Computed values

## orthorhombic ordered Ta0.5Nb0.5Bi [Imm2, No. 44]
GGA-PBE results
ΔH_f: 0.44 eV/atom

## Co6AuGe4 [R-3m]
GGA-PBE results
cell length a: 5.076 Å
lattice parameter c: 19.00 Å

## Li3AgCl3Br [I4mm]
GGA-PBE results
cell length a: 5.171 Å
lattice parameter c: 12.23 Å
crystal density: 3.199 g cm⁻³
average nearest-neighbor distance: 2.517 Å
shortest center-to-vertex distance in the Cl coordination polyhedron: 2.399 Å

## orthorhombic YScAlN3 [Amm2, No. 38]
GGA-PBEsol results
cell length a: 4.512 Å
b-axis length: 4.540 Å
lattice parameter c: 13.81 Å
crystal density: 4.761 g cm⁻³
average nearest-neighbor distance: 2.128 Å

## orthorhombic ordered Sn0.5Si0.25Ge0.25O2 [Cmmm, No. 65]
SevenNet-0 (machine-learned potential) results
bulk modulus B_0: 217 GPa

## monoclinic PdPt3Ge2Si2 [Pm, No. 6]
GGA-PBE results
ΔH_f: -0.56 eV/atom

## tetragonal Li5InP [P4/mmm, No. 123]
GGA-PBE results
density of states N(E) averaged over approximately E_F ± 0.2 eV: 0.446 states/eV per atom
VRH shear modulus G: 17.02 GPa
modulus of elasticity (Hill average): 42.38 GPa
c11: 63.16 GPa
c12: 13.07 GPa
c13: 17.71 GPa

## alpha-quartz BeF2 [P3121, No. 152]
GW (G₀W₀@PBE) results
theoretical band gap: 12.76 eV